Relaxed structures from a DFT study of Cr on Ag's site at the 1/2⟨110⟩ edge dislocation in Ag (Fm-3m)

They can include metastable forms and reference structures, such as a clean host or a free molecule. Learned potentials proposed many of the starting structures, and made any amorphous part.

The defect in the dipole's cell (Ag743Cr, net moment 4.1 μB), relaxed in PBEsol with the first 504 atoms held:
744
Lattice="44.7243 0 0 0.0742 28.0606 2.4825 0 0 9.93" pbc="T T T"
Ag 2.851 1.278 0.74
Ag 17.828 1.309 0.727
Ag 5.831 1.37 0.713
Ag 8.823 1.406 0.7
Ag 11.834 1.407 0.698
Ag 14.84 1.382 0.706
Ag 21.371 8.113 0.733
Ag 35.686 0.871 0.828
Ag 38.652 0.923 0.821
Ag 41.619 1.02 0.801
Ag 44.594 1.149 0.772
Ag 20.813 1.187 0.76
Ag 2.205 8.219 0.763
Ag 18.615 8.267 0.823
Ag 4.942 8.344 0.886
Ag 15.89 8.344 0.969
Ag 7.666 8.354 1.034
Ag 10.408 8.318 1.119
Ag 13.159 8.323 1.093
Ag 7.291 3.689 1.427
Ag 10.323 3.689 1.405
Ag 13.361 3.683 1.412
Ag 16.388 3.652 1.448
Ag 22.384 3.413 1.539
Ag 1.283 3.509 1.516
Ag 19.396 3.549 1.497
Ag 4.277 3.631 1.471
Ag 34.165 10.188 1.512
Ag 36.99 10.206 1.524
Ag 39.812 10.262 1.542
Ag 28.304 3.215 1.581
Ag 31.247 3.175 1.585
Ag 34.188 3.17 1.587
Ag 37.128 3.201 1.586
Ag 25.353 3.294 1.567
Ag 40.073 3.27 1.574
Ag 43.03 3.377 1.551
Ag 42.62 10.367 1.566
Ag 0.684 10.513 1.605
Ag 20.121 10.562 1.635
Ag 39.712 17.345 1.584
Ag 3.462 10.659 1.667
Ag 6.243 10.733 1.748
Ag 17.342 10.686 1.708
Ag 42.49 17.479 1.653
Ag 0.55 17.631 1.697
Ag 3.353 17.748 1.724
Ag 6.171 17.817 1.743
Ag 14.646 17.824 1.748
Ag 9.02 10.729 1.817
Ag 11.79 10.718 1.832
Ag 14.562 10.723 1.789
Ag 8.997 17.844 1.758
Ag 11.822 17.844 1.761
Ag 8.808 5.973 2.09
Ag 11.844 5.965 2.076
Ag 14.892 5.957 2.115
Ag 17.975 5.896 2.209
Ag 5.738 5.956 2.161
Ag 41.464 5.625 2.344
Ag 23.972 5.651 2.331
Ag 44.409 5.737 2.311
Ag 21.005 5.773 2.288
Ag 2.676 5.865 2.253
Ag 29.819 5.511 2.363
Ag 32.726 5.492 2.366
Ag 35.631 5.503 2.367
Ag 38.542 5.545 2.361
Ag 26.904 5.562 2.354
Ag 38.371 12.588 2.378
Ag 41.173 12.672 2.41
Ag 43.964 12.809 2.443
Ag 7.437 27.154 2.445
Ag 10.408 27.176 2.444
Ag 13.383 27.163 2.445
Ag 2.026 12.96 2.481
Ag 4.818 13.067 2.527
Ag 40.976 19.775 2.482
Ag 40.269 26.726 2.541
Ag 43.249 26.849 2.509
Ag 1.503 26.981 2.479
Ag 4.472 27.089 2.455
Ag 16.354 27.112 2.452
Ag 7.614 13.105 2.576
Ag 10.404 13.104 2.605
Ag 13.193 13.098 2.594
Ag 15.985 13.076 2.55
Ag 43.745 19.926 2.555
Ag 1.839 20.052 2.575
Ag 4.688 20.14 2.578
Ag 7.549 20.188 2.581
Ag 10.413 20.203 2.584
Ag 13.275 20.193 2.583
Ag 37.287 26.649 2.564
Ag 1.36 1.215 3.238
Ag 4.34 1.331 3.207
Ag 19.32 1.252 3.226
Ag 7.325 1.394 3.187
Ag 10.328 1.41 3.181
Ag 13.339 1.399 3.183
Ag 16.335 1.353 3.197
Ag 31.307 7.837 3.17
Ag 34.17 7.833 3.171
Ag 25.595 7.933 3.179
Ag 28.447 7.867 3.174
Ag 37.033 7.854 3.174
Ag 39.893 7.911 3.177
Ag 22.768 8.042 3.195
Ag 42.737 8.008 3.181
Ag 0.821 8.142 3.21
Ag 39.749 14.986 3.238
Ag 34.2 0.86 3.31
Ag 37.169 0.891 3.308
Ag 40.134 0.966 3.295
Ag 43.105 1.082 3.269
Ag 19.987 8.192 3.252
Ag 3.578 8.291 3.299
Ag 42.539 15.107 3.282
Ag 0.601 15.26 3.319
Ag 17.251 8.322 3.375
Ag 6.304 8.363 3.445
Ag 3.395 15.386 3.351
Ag 6.198 15.457 3.383
Ag 9.004 15.478 3.409
Ag 11.808 15.476 3.415
Ag 14.612 15.46 3.395
Ag 0.195 22.325 3.434
Ag 3.134 22.431 3.405
Ag 6.052 22.502 3.391
Ag 8.961 22.537 3.387
Ag 11.866 22.54 3.388
Ag 14.774 22.515 3.392
Ag 14.527 8.338 3.522
Ag 41.941 22.197 3.485
Ag 9.034 8.334 3.572
Ag 11.785 8.315 3.603
Ag 38.895 22.092 3.571
Ag 5.781 3.67 3.93
Ag 8.806 3.692 3.894
Ag 11.843 3.686 3.887
Ag 14.876 3.675 3.91
Ag 23.871 3.349 4.037
Ag 41.549 3.32 4.047
Ag 44.516 3.442 4.017
Ag 20.892 3.481 4.002
Ag 2.778 3.575 3.977
Ag 17.894 3.609 3.955
Ag 35.578 10.193 3.999
Ag 38.402 10.228 4.015
Ag 41.218 10.309 4.035
Ag 26.83 3.249 4.058
Ag 29.776 3.19 4.066
Ag 32.718 3.168 4.068
Ag 35.658 3.181 4.069
Ag 38.599 3.23 4.064
Ag 44.016 10.436 4.065
Ag 2.073 10.59 4.115
Ag 41.101 17.405 4.104
Ag 18.733 10.634 4.151
Ag 4.852 10.708 4.189
Ag 15.952 10.715 4.233
Ag 43.88 17.557 4.16
Ag 1.949 17.695 4.195
Ag 4.76 17.789 4.216
Ag 7.584 17.835 4.234
Ag 10.41 17.846 4.244
Ag 13.234 17.837 4.239
Ag 43.327 24.556 4.23
Ag 1.575 24.684 4.197
Ag 4.529 24.784 4.176
Ag 7.472 24.844 4.168
Ag 16.298 24.805 4.175
Ag 10.412 24.866 4.168
Ag 13.353 24.854 4.169
Ag 7.633 10.738 4.27
Ag 10.406 10.721 4.314
Ag 13.175 10.72 4.3
Ag 40.337 24.427 4.273
Ag 16.433 5.937 4.64
Ag 7.278 5.972 4.6
Ag 10.327 5.968 4.559
Ag 13.363 5.963 4.571
Ag 19.499 5.839 4.736
Ag 4.199 5.92 4.693
Ag 28.363 5.532 4.842
Ag 31.273 5.498 4.847
Ag 34.178 5.494 4.849
Ag 37.086 5.52 4.848
Ag 25.441 5.602 4.827
Ag 40.001 5.581 4.837
Ag 22.495 5.708 4.795
Ag 42.932 5.678 4.812
Ag 1.173 5.801 4.769
Ag 36.968 12.568 4.845
Ag 39.773 12.623 4.877
Ag 42.57 12.736 4.909
Ag 0.633 12.886 4.944
Ag 39.609 19.711 4.902
Ag 2.988 27.04 4.948
Ag 5.954 27.127 4.931
Ag 14.869 27.143 4.93
Ag 17.839 27.069 4.942
Ag 8.922 27.17 4.926
Ag 11.896 27.174 4.927
Ag 3.421 13.022 4.986
Ag 17.383 13.045 5.007
Ag 6.216 13.094 5.035
Ag 42.354 19.851 5.01
Ag 38.779 26.68 5.037
Ag 41.759 26.784 5.008
Ag 44.739 26.916 4.976
Ag 9.01 13.107 5.078
Ag 11.798 13.101 5.087
Ag 14.588 13.092 5.058
Ag 0.425 19.994 5.052
Ag 3.261 20.101 5.06
Ag 6.118 20.168 5.062
Ag 8.981 20.199 5.065
Ag 11.844 20.201 5.067
Ag 14.705 20.178 5.064
Ag 44.594 1.149 5.736
Ag 20.813 1.187 5.725
Ag 2.851 1.278 5.705
Ag 17.828 1.309 5.692
Ag 5.831 1.37 5.678
Ag 8.823 1.406 5.665
Ag 11.834 1.407 5.663
Ag 14.84 1.382 5.671
Ag 29.877 7.848 5.654
Ag 32.739 7.832 5.652
Ag 35.602 7.84 5.655
Ag 27.019 7.895 5.659
Ag 38.464 7.878 5.658
Ag 24.177 7.982 5.667
Ag 41.318 7.954 5.66
Ag 21.371 8.113 5.698
Ag 44.147 8.07 5.673
Ag 2.206 8.219 5.728
Ag 38.352 14.95 5.695
Ag 41.145 15.039 5.744
Ag 35.686 0.87 5.793
Ag 38.651 0.923 5.786
Ag 41.619 1.02 5.766
Ag 18.615 8.267 5.788
Ag 43.932 15.184 5.784
Ag 1.997 15.329 5.818
Ag 4.796 15.429 5.849
Ag 4.942 8.344 5.851
Ag 15.89 8.344 5.934
Ag 16.013 15.44 5.86
Ag 7.601 15.472 5.88
Ag 10.407 15.479 5.898
Ag 13.21 15.471 5.89
Ag 43.437 22.262 5.939
Ag 1.668 22.382 5.9
Ag 4.594 22.471 5.879
Ag 7.507 22.523 5.871
Ag 10.414 22.542 5.87
Ag 13.32 22.531 5.872
Ag 7.666 8.354 5.999
Ag 40.428 22.137 6.005
Ag 10.408 8.318 6.084
Ag 13.159 8.323 6.058
Ag 4.277 3.631 6.436
Ag 7.291 3.689 6.392
Ag 10.324 3.689 6.37
Ag 13.361 3.683 6.378
Ag 16.388 3.652 6.413
Ag 28.304 3.215 6.546
Ag 25.353 3.294 6.532
Ag 40.073 3.27 6.54
Ag 22.384 3.413 6.504
Ag 43.03 3.377 6.516
Ag 1.283 3.509 6.481
Ag 19.396 3.549 6.462
Ag 34.165 10.188 6.477
Ag 36.99 10.206 6.489
Ag 39.812 10.262 6.507
Ag 42.62 10.367 6.531
Ag 39.712 17.345 6.549
Ag 31.247 3.175 6.55
Ag 34.188 3.17 6.552
Ag 37.128 3.201 6.55
Ag 0.684 10.512 6.57
Ag 20.121 10.562 6.6
Ag 3.462 10.659 6.632
Ag 42.49 17.479 6.618
Ag 8.942 24.859 6.65
Ag 6.243 10.733 6.713
Ag 17.343 10.687 6.673
Ag 0.55 17.631 6.662
Ag 3.353 17.748 6.689
Ag 6.171 17.817 6.708
Ag 8.997 17.844 6.723
Ag 11.822 17.844 6.725
Ag 14.646 17.824 6.713
Ag 41.834 24.489 6.733
Ag 0.092 24.622 6.695
Ag 3.054 24.738 6.667
Ag 6.001 24.819 6.653
Ag 14.825 24.834 6.654
Ag 11.883 24.864 6.651
Ag 9.02 10.73 6.781
Ag 11.79 10.718 6.797
Ag 14.563 10.723 6.754
Ag 38.835 24.379 6.779
Ag 11.843 5.965 7.041
Ag 5.738 5.956 7.126
Ag 8.807 5.973 7.055
Ag 14.893 5.957 7.08
Ag 2.676 5.865 7.218
Ag 17.974 5.896 7.174
Ag 29.819 5.511 7.328
Ag 32.726 5.492 7.331
Ag 35.631 5.503 7.332
Ag 38.542 5.546 7.326
Ag 26.904 5.562 7.319
Ag 41.464 5.625 7.309
Ag 23.972 5.651 7.296
Ag 44.409 5.737 7.276
Ag 21.005 5.773 7.252
Ag 38.371 12.589 7.343
Ag 41.173 12.673 7.375
Ag 43.964 12.809 7.408
Ag 2.026 12.96 7.446
Ag 40.976 19.775 7.447
Ag 1.503 26.981 7.444
Ag 4.472 27.089 7.42
Ag 16.354 27.112 7.416
Ag 7.437 27.154 7.41
Ag 10.408 27.176 7.409
Ag 13.383 27.163 7.411
Ag 4.818 13.067 7.492
Ag 7.614 13.105 7.541
Ag 15.985 13.076 7.515
Ag 43.745 19.926 7.52
Ag 1.839 20.052 7.54
Ag 4.688 20.14 7.543
Ag 7.549 20.188 7.546
Ag 10.413 20.203 7.549
Ag 13.275 20.193 7.548
Ag 37.287 26.649 7.529
Ag 40.269 26.726 7.506
Ag 43.249 26.849 7.474
Ag 10.404 13.104 7.57
Ag 13.192 13.098 7.559
Ag 10.327 1.41 8.146
Ag 13.339 1.398 8.148
Ag 31.307 7.837 8.135
Ag 34.17 7.833 8.136
Ag 25.595 7.933 8.144
Ag 28.447 7.867 8.139
Ag 37.033 7.854 8.139
Ag 39.893 7.911 8.141
Ag 42.737 8.008 8.146
Ag 43.105 1.082 8.234
Ag 1.36 1.215 8.203
Ag 4.34 1.331 8.172
Ag 19.32 1.252 8.191
Ag 7.325 1.394 8.152
Ag 16.335 1.353 8.162
Ag 22.768 8.043 8.16
Ag 0.821 8.142 8.175
Ag 19.987 8.192 8.217
Ag 39.749 14.986 8.203
Ag 42.539 15.107 8.247
Ag 34.2 0.86 8.275
Ag 37.169 0.891 8.273
Ag 40.134 0.966 8.26
Ag 3.578 8.291 8.264
Ag 17.251 8.322 8.34
Ag 0.601 15.26 8.284
Ag 3.395 15.386 8.316
Ag 6.198 15.457 8.348
Ag 6.304 8.363 8.41
Ag 9.004 15.478 8.374
Ag 11.808 15.476 8.38
Ag 14.612 15.46 8.36
Ag 41.941 22.198 8.45
Ag 0.196 22.325 8.399
Ag 3.134 22.43 8.37
Ag 6.052 22.502 8.356
Ag 8.961 22.537 8.352
Ag 11.866 22.54 8.353
Ag 14.774 22.515 8.357
Ag 9.034 8.333 8.537
Ag 14.527 8.338 8.487
Ag 38.895 22.092 8.536
Ag 11.785 8.315 8.568
Ag 2.778 3.575 8.942
Ag 17.894 3.609 8.92
Ag 5.782 3.67 8.895
Ag 8.805 3.692 8.86
Ag 11.843 3.686 8.852
Ag 14.877 3.675 8.874
Ag 26.83 3.249 9.023
Ag 29.776 3.19 9.031
Ag 32.718 3.168 9.033
Ag 35.658 3.181 9.034
Ag 38.599 3.23 9.029
Ag 23.871 3.349 9.002
Ag 41.55 3.319 9.012
Ag 44.516 3.442 8.982
Ag 20.893 3.481 8.967
Ag 35.578 10.193 8.964
Ag 38.402 10.228 8.98
Ag 41.218 10.309 9
Ag 44.016 10.436 9.03
Ag 2.073 10.59 9.08
Ag 18.732 10.634 9.116
Ag 41.101 17.405 9.068
Ag 43.88 17.557 9.124
Ag 4.529 24.783 9.141
Ag 7.472 24.844 9.133
Ag 16.298 24.805 9.14
Ag 10.413 24.866 9.133
Ag 13.353 24.854 9.134
Ag 4.852 10.708 9.154
Ag 7.633 10.737 9.235
Ag 15.952 10.715 9.198
Ag 1.949 17.695 9.159
Ag 4.761 17.789 9.18
Ag 7.584 17.835 9.198
Ag 10.41 17.847 9.208
Ag 13.234 17.837 9.203
Ag 40.337 24.427 9.238
Ag 43.327 24.556 9.195
Ag 1.575 24.684 9.162
Ag 10.405 10.721 9.279
Ag 13.175 10.721 9.265
Ag 10.328 5.968 9.524
Ag 13.363 5.963 9.535
Ag 16.434 5.937 9.606
Ag 7.278 5.973 9.566
Ag 1.173 5.801 9.734
Ag 19.5 5.839 9.701
Ag 4.199 5.92 9.658
Ag 28.363 5.532 9.807
Ag 31.273 5.498 9.812
Ag 34.178 5.494 9.814
Ag 37.086 5.52 9.813
Ag 25.441 5.602 9.792
Ag 40.001 5.581 9.802
Ag 22.495 5.708 9.76
Ag 42.932 5.678 9.777
Ag 36.968 12.568 9.81
Ag 39.773 12.623 9.842
Ag 42.57 12.736 9.874
Ag 0.633 12.886 9.909
Ag 39.609 19.711 9.866
Ag 44.739 26.916 9.94
Ag 2.988 27.04 9.912
Ag 5.954 27.127 9.895
Ag 14.869 27.143 9.894
Ag 17.839 27.069 9.906
Ag 8.921 27.17 9.89
Ag 11.896 27.174 9.892
Ag 3.421 13.022 9.951
Ag 17.383 13.045 9.972
Ag 6.216 13.094 10
Ag 9.01 13.106 10.043
Ag 14.588 13.092 10.023
Ag 42.354 19.851 9.974
Ag 0.425 19.994 10.016
Ag 3.261 20.101 10.024
Ag 6.118 20.168 10.026
Ag 8.981 20.199 10.029
Ag 11.844 20.201 10.031
Ag 14.705 20.178 10.028
Ag 38.779 26.68 10.001
Ag 41.759 26.784 9.972
Ag 11.798 13.101 10.052
Ag 29.877 7.848 10.619
Ag 32.739 7.832 10.617
Ag 35.602 7.84 10.62
Ag 27.019 7.895 10.624
Ag 38.464 7.878 10.623
Ag 24.177 7.982 10.632
Ag 41.318 7.954 10.625
Ag 44.147 8.07 10.638
Ag 38.352 14.95 10.66
Ag 41.145 15.039 10.708
Ag 43.932 15.184 10.748
Ag 1.997 15.329 10.782
Ag 4.796 15.429 10.813
Ag 16.014 15.439 10.824
Ag 7.601 15.472 10.844
Ag 4.595 22.471 10.843
Ag 7.507 22.523 10.835
Ag 10.414 22.542 10.834
Ag 13.32 22.531 10.836
Ag 10.406 15.479 10.862
Ag 13.21 15.471 10.854
Ag 43.437 22.262 10.903
Ag 1.668 22.382 10.864
Ag 40.428 22.137 10.969
Ag 3.054 24.739 11.631
Ag 6.002 24.819 11.617
Ag 14.825 24.834 11.618
Ag 8.943 24.859 11.614
Ag 11.883 24.864 11.615
Ag 38.835 24.379 11.743
Ag 41.834 24.489 11.697
Ag 0.092 24.622 11.659
Ag 26.768 0.943 0.817
Ag 29.738 0.88 0.826
Ag 32.713 0.858 0.827
Ag 23.795 1.051 0.793
Ag 28.517 10.222 1.528
Ag 31.34 10.193 1.513
Ag 25.702 10.29 1.552
Ag 22.903 10.407 1.585
Ag 25.838 17.39 1.586
Ag 23.057 17.517 1.652
Ag 20.271 17.665 1.697
Ag 17.465 17.768 1.726
Ag 32.774 19.719 2.148
Ag 30.012 19.703 2.205
Ag 35.522 19.691 2.205
Ag 32.761 12.556 2.338
Ag 35.565 12.558 2.349
Cr 27.305 19.695 2.348
Ag 38.248 19.675 2.345
Ag 27.155 12.613 2.385
Ag 29.958 12.57 2.352
Ag 24.357 12.709 2.421
Ag 21.567 12.853 2.458
Ag 18.779 12.996 2.5
Ag 24.591 19.808 2.48
Ag 25.291 26.751 2.535
Ag 22.306 26.884 2.501
Ag 19.326 27.015 2.47
Ag 21.803 19.96 2.551
Ag 18.983 20.08 2.573
Ag 16.134 20.155 2.579
Ag 31.275 26.628 2.572
Ag 34.288 26.624 2.572
Ag 28.277 26.665 2.562
Ag 31.373 14.936 3.152
Ag 34.162 14.928 3.152
Ag 36.954 14.932 3.187
Ag 25.789 15.018 3.241
Ag 28.582 14.952 3.19
Ag 28.253 0.907 3.304
Ag 31.225 0.865 3.309
Ag 25.283 0.992 3.289
Ag 22.304 1.118 3.26
Ag 22.999 15.146 3.286
Ag 20.211 15.297 3.325
Ag 17.415 15.407 3.359
Ag 20.632 22.357 3.429
Ag 17.693 22.455 3.403
Ag 23.611 22.228 3.48
Ag 26.661 22.1 3.565
Ag 29.719 22.068 3.644
Ag 32.774 22.068 3.678
Ag 35.817 22.06 3.654
Ag 30 17.314 3.948
Ag 32.771 17.316 3.919
Ag 35.543 17.3 3.949
Ag 27.108 10.25 4.022
Ag 29.928 10.204 4.002
Ag 32.752 10.188 3.993
Ag 24.301 10.342 4.05
Ag 27.224 17.342 4.017
Ag 38.321 17.309 4.025
Ag 21.511 10.482 4.09
Ag 24.444 17.439 4.103
Ag 21.665 17.594 4.16
Ag 18.869 17.723 4.195
Ag 16.056 17.802 4.22
Ag 22.228 24.589 4.222
Ag 19.254 24.715 4.191
Ag 31.254 24.344 4.344
Ag 34.298 24.343 4.346
Ag 28.227 24.368 4.318
Ag 37.328 24.351 4.318
Ag 25.219 24.455 4.269
Ag 31.394 19.718 4.641
Ag 34.147 19.71 4.645
Ag 28.658 19.692 4.74
Ag 28.556 12.585 4.85
Ag 31.36 12.561 4.824
Ag 34.163 12.555 4.823
Ag 36.885 19.673 4.751
Ag 25.754 12.653 4.885
Ag 22.961 12.776 4.921
Ag 25.946 19.738 4.892
Ag 20.175 12.93 4.96
Ag 23.198 19.885 5.004
Ag 20.401 20.025 5.049
Ag 26.782 26.701 5.033
Ag 23.798 26.817 5.001
Ag 20.816 26.951 4.967
Ag 17.563 20.123 5.059
Ag 29.774 26.641 5.051
Ag 32.781 26.623 5.055
Ag 35.79 26.631 5.052
Ag 29.979 14.94 5.65
Ag 32.767 14.932 5.63
Ag 35.557 14.927 5.649
Ag 27.185 14.973 5.699
Ag 24.393 15.073 5.747
Ag 26.768 0.944 5.782
Ag 29.738 0.881 5.791
Ag 32.713 0.858 5.792
Ag 23.795 1.053 5.758
Ag 21.606 15.224 5.789
Ag 18.814 15.36 5.824
Ag 22.114 22.296 5.933
Ag 19.159 22.41 5.897
Ag 16.232 22.489 5.878
Ag 25.125 22.164 6.001
Ag 28.201 22.083 6.101
Ag 37.353 22.066 6.101
Ag 31.256 22.069 6.153
Ag 34.292 22.064 6.155
Ag 31.386 17.315 6.409
Ag 34.156 17.309 6.409
Ag 28.517 10.221 6.493
Ag 31.34 10.193 6.478
Ag 25.702 10.289 6.517
Ag 28.612 17.314 6.464
Ag 36.931 17.296 6.466
Ag 25.833 17.374 6.547
Ag 22.903 10.407 6.55
Ag 23.056 17.516 6.617
Ag 20.269 17.665 6.662
Ag 17.465 17.769 6.691
Ag 23.721 24.519 6.726
Ag 20.737 24.656 6.688
Ag 17.774 24.765 6.664
Ag 32.778 24.346 6.832
Ag 35.815 24.342 6.818
Ag 26.721 24.4 6.777
Ag 29.742 24.352 6.818
Ag 32.771 19.719 7.111
Ag 30.026 19.701 7.171
Ag 35.519 19.691 7.169
Ag 29.958 12.569 7.317
Ag 32.761 12.557 7.303
Ag 35.565 12.558 7.314
Ag 27.302 19.696 7.311
Ag 38.246 19.675 7.309
Ag 27.154 12.61 7.35
Ag 24.357 12.707 7.386
Ag 21.568 12.854 7.423
Ag 24.573 19.806 7.446
Ag 19.326 27.015 7.435
Ag 18.78 12.996 7.465
Ag 21.806 19.961 7.518
Ag 18.985 20.08 7.538
Ag 16.136 20.155 7.544
Ag 31.276 26.63 7.537
Ag 34.288 26.624 7.537
Ag 28.275 26.667 7.525
Ag 25.29 26.754 7.501
Ag 22.307 26.883 7.466
Ag 31.373 14.934 8.118
Ag 34.161 14.929 8.117
Ag 22.304 1.118 8.225
Ag 28.582 14.95 8.155
Ag 36.954 14.933 8.153
Ag 25.788 15.015 8.207
Ag 28.253 0.906 8.27
Ag 31.225 0.864 8.274
Ag 25.283 0.992 8.254
Ag 22.999 15.146 8.252
Ag 20.212 15.298 8.289
Ag 17.415 15.407 8.325
Ag 23.612 22.23 8.447
Ag 20.632 22.358 8.395
Ag 17.692 22.455 8.368
Ag 26.654 22.113 8.532
Ag 29.732 22.069 8.619
Ag 32.775 22.067 8.643
Ag 35.817 22.06 8.618
Ag 30 17.311 8.913
Ag 32.771 17.315 8.884
Ag 35.542 17.3 8.914
Ag 27.108 10.249 8.988
Ag 29.927 10.204 8.967
Ag 32.752 10.188 8.958
Ag 24.301 10.342 9.015
Ag 27.222 17.332 8.99
Ag 38.321 17.309 8.99
Ag 21.51 10.483 9.055
Ag 24.444 17.438 9.069
Ag 21.665 17.595 9.124
Ag 18.869 17.723 9.16
Ag 16.057 17.802 9.185
Ag 25.219 24.455 9.235
Ag 22.227 24.589 9.188
Ag 19.253 24.715 9.157
Ag 31.258 24.347 9.311
Ag 34.297 24.343 9.311
Ag 28.229 24.368 9.279
Ag 37.328 24.351 9.283
Ag 31.395 19.715 9.613
Ag 34.147 19.71 9.609
Ag 28.657 19.685 9.728
Ag 36.884 19.673 9.716
Ag 28.556 12.586 9.815
Ag 31.36 12.559 9.789
Ag 34.163 12.555 9.788
Ag 25.755 12.654 9.851
Ag 22.961 12.776 9.887
Ag 20.175 12.93 9.925
Ag 25.945 19.737 9.881
Ag 20.815 26.952 9.932
Ag 23.198 19.886 9.976
Ag 20.401 20.026 10.013
Ag 17.563 20.123 10.024
Ag 29.773 26.642 10.015
Ag 32.782 26.624 10.021
Ag 35.79 26.631 10.017
Ag 26.783 26.701 9.999
Ag 23.798 26.816 9.966
Ag 29.979 14.938 10.615
Ag 32.767 14.932 10.595
Ag 35.556 14.928 10.614
Ag 27.185 14.977 10.665
Ag 24.393 15.075 10.713
Ag 21.606 15.224 10.754
Ag 18.815 15.36 10.789
Ag 16.232 22.489 10.843
Ag 22.116 22.297 10.899
Ag 19.158 22.411 10.861
Ag 25.137 22.164 10.974
Ag 28.186 22.069 11.065
Ag 31.259 22.068 11.12
Ag 34.293 22.063 11.121
Ag 37.352 22.066 11.066
Ag 28.608 17.324 11.434
Ag 31.384 17.316 11.373
Ag 34.155 17.31 11.375
Ag 36.93 17.296 11.43
Ag 17.773 24.765 11.629
Ag 26.726 24.399 11.743
Ag 23.722 24.519 11.691
Ag 20.737 24.656 11.652
Ag 32.778 24.345 11.797
Ag 35.815 24.342 11.783
Ag 29.739 24.35 11.778
